Computed values

Q: What does r2SCAN+rVV10 give for ordered MgTe₀.₈S₀.₂ [I-4m2, no. 119]?
A: The lattice thermal conductivity in its best direction at 300 K by the Boltzmann equation in r2SCAN is 8.63 W/(m K).

Q: What does r2SCAN meta-GGA give for a (11-2) slab of HfO₅Y₂ [C2/c, no. 15]?
A: The surface energy is 0.74 J/m2.

Task: estimate the r2SCAN meta-GGA result for CoGePa [Pnma, no. 62].
Answer: volume 18.3 Å³/atom

Task: estimate the HSE06 hybrid DFT result for CsO₈Ta₃ [R-3c, no. 167].
Answer: energy of formation -2.81 eV/atom